Computed values

We ran DFT (LDA) on Al6N3AsP2 (P31m, #157) and found that its atomic volume is 14.9 Å^3/atom.
We ran DFT-PBEsol on the (11-20) surface plane of GaInAsSb (R3m, #160) (8.6-Å-thick slab) and found that its E_vac − E_VBM is 4.75 eV.
We ran DFT-PBEsol on the (11-20) surface plane of LaAuGe (P63mc, #186) (4.5-Å-thick slab) and found that its avg. NN distance r_NN is 2.754 Å, its slab thickness d between the centres of the outermost atoms is 2.489 Å and its shortest interatomic contact is 2.629 Å.
We ran PBEsol0 on lead at the indium position (next to 1 As and 3 P) in In2AlPAs2 (P3m1, #156) (1-in-8 replacement) (remark: doubtful: the step to a band edge, which was taken from another method's bands, may not hold here) and found that its calculated energy gap between occupied and unoccupied states is 0.000 eV.
When sulfur at the phosphorus position in Ga3NPAs (P3m1, #156) (1-in-4 replacement) is calculated with AM05 (remark: doubtful: it includes the strain energy of another functional's geometry), the substitution energy is -0.39 eV.
When gallium at the silicon position in Mg2SnSiN4 (C2, #5) (1-in-4 replacement) is calculated with DFT-PBEsol, the net μ_spin per cell is 0.998 Bohr magnetons and the largest local spin magnetic moment μ_spin is 0.140 Bohr magnetons.
We ran DFT (LDA) on the (0001) surface plane of ordered Si0.5Sn0.5 (R-3m, #166) (hydrogen-terminated film, 13.7 Å thick) and found that its calculated band-gap energy is 0.54 eV.
When gallium at a substitutional site (site 2 of 4) in type-VIII clathrate Si (1-in-46 replacement) is calculated with DFT-PBE, the calculated largest eigenvalue gap in the neighborhood of the Fermi level is 1.162 eV and the calculated energy gap between occupied and unoccupied states is 0.000 eV. Experiment gives undoped Si (Fd-3m) a band gap of 1.1 eV (bulk).